DFT results

Within DFT-PBEsol, BaAs₂Te₂Se₆ (110) in P1̄, #2 (4.3 Å film) is found to have a CBM depth below vacuum of 3.65 eV.
Within LAK, the (110) surface of KHgTlTe in F-43m (11.3 Å film) (remark: doubtful: the cells may differ in a second way, such as a distortion that only some of them made, so their differences needn't come from the stated change) is found to have a CBM depth below vacuum of 2.44 eV.
sphalerite ZnTe (110) (4.3 Å film) was studied in DFT-r2SCAN, where its CBM depth below vacuum equals 2.90 eV. In the lab, ZnTe (zincblende, F-43m) shows an electron affinity of 3.53 eV.
ordered Ga₀.₅Al₀.₅Sb (100) in Pmn2₁, #31 (4.3 Å film) was studied in MS1, where its CBM depth below vacuum equals 3.77 eV.
Within HSE12, BaNiO₃ (112̄0) in P6₃mc, #186 (8.4 Å film) is found to have a CBM depth below vacuum of 3.90 eV.
A 2D form of ordered ZrS₁.₅Se₀.₅ in Pmn2₁, #31 (2 layers) was studied in rVV10 (remark: doubtful), where its CBM depth below vacuum equals 5.44 eV.
The (010) surface of Sr2LuNbO6 in P21/c (8.7 Å film) was studied in DFT-PBEsol, where its CBM depth below vacuum equals 2.75 eV.
Rb₂NaMnO₄ (010) in P2₁/m, #11 (5.9 Å film) was studied in DFT-HSE06, where its CBM depth below vacuum equals 1.18 eV.
KCuS (001) in Pnma, #62 (9.3 Å film) was studied in r2SCAN+D3(BJ)-ATM, where its CBM depth below vacuum equals 2.13 eV.
HfGeN₂O (010) in Cc, #9 (9.3 Å film) was studied in DFT-PBEsol (remark: doubtful: the cells may differ in a second way, such as a distortion that only some of them made, so their differences needn't come from the stated change), where its CBM depth below vacuum equals 2.84 eV.
Within DFT-r2SCAN, a sheet of Sn4SSe7 (remark: doubtful) is found to have a CBM depth below vacuum of 5.22 eV.
Within DFT (LDA), monoclinic NaSbS₂ (001) (14.2 Å film) is found to have a CBM depth below vacuum of 4.20 eV.